[optB88-vdW] SrSi (space group Cmcm), fixed BaSi cell: density of states within about 0.2 eV of the Fermi energy = 0.373 states/eV per atom